InSiS3 [P-31m] / BSE on r2SCAN / linear dichroism of the S K edge: 0.07 Mb / depth of the S K edge's first peak under the conduction band by the Bethe-Salpeter equation: 0.0 eV
Sn4Se3S [Pmn21] / BSE on r2SCAN / linear dichroism of the S K edge: 0.06 Mb / depth of the S K edge's first peak under the conduction band by the Bethe-Salpeter equation: -1.4 eV
wurtzite-stannite Cu2MgSiS4 / BSE on r2SCAN / linear dichroism of the S K edge: 0.17 Mb / depth of the S K edge's first peak under the conduction band by the Bethe-Salpeter equation: -0.5 eV
Ag2CdSiTeS3 [Cm, no. 8] / BSE on r2SCAN / linear dichroism of the S K edge: 0.30 Mb / depth of the S K edge's first peak under the conduction band by the Bethe-Salpeter equation: -0.8 eV
CsTmS2 [R-3m] / BSE on r2SCAN / linear dichroism of the S K edge: 0.06 Mb / depth of the S K edge's first peak under the conduction band by the Bethe-Salpeter equation: -4.5 eV
cobaltite (cobalt arsenic sulfide) / BSE on r2SCAN / linear dichroism of the S K edge: 0.03 Mb / depth of the S K edge's first peak under the conduction band by the Bethe-Salpeter equation: -0.3 eV
Sb2OSeS [C2/m, no. 12] / BSE on r2SCAN / linear dichroism of the S K edge: 0.30 Mb / depth of the S K edge's first peak under the conduction band by the Bethe-Salpeter equation: -0.9 eV
K3DyAs2S8 [C2/c, no. 15] / BSE on r2SCAN / linear dichroism of the S K edge: 0.68 Mb / depth of the S K edge's first peak under the conduction band by the Bethe-Salpeter equation: 1.8 eV
Ge2SeS [Pmc21] / BSE on r2SCAN / linear dichroism of the S K edge: 0.15 Mb / depth of the S K edge's first peak under the conduction band by the Bethe-Salpeter equation: -0.4 eV